First-principles data

Task: estimate the r²SCAN result for Ca2GeN2 (No. 135).
Answer: K_0 86 GPa

Task: estimate the r²SCAN result for FeMn5As4 (No. 115).
Answer: K_0 57 GPa

Q: What does r2SCAN+U give for RhCrF6 (No. 149)?
A: The K_0 is 104 GPa.

Task: estimate the r2SCAN+U result for V2TaO6 (No. 1).
Answer: K_0 157 GPa

Task: estimate the r²SCAN result for AuCuSiTe3 (No. 8).
Answer: K_0 56 GPa

Task: estimate the r2SCAN+U result for Lu2Cu2O5 (Pna21).
Answer: K_0 139 GPa

Task: estimate the r²SCAN result for WNb3 (No. 67).
Answer: K_0 201 GPa

Q: What does r2SCAN+rVV10 give for Ga14Au8K (No. 139)?
A: The K_0 is 85 GPa.